DFT results

formula	symmetry	experiment	method	energy above the hull (EAH) [meV atom⁻¹]	E$_{coh}$ [eV/atom]	ρ [g/cc]
magnesium monoxide (MgO)	R$\bar{3}$m, No. 166	MgO (Fm-3m): cohesive energy 242 kcal/mol, or 5.25 eV per atom (heat of vaporization); MgO (magnesia, Fm-3m): density 3.58 g/cm³	r²SCAN	66	5.18	3.57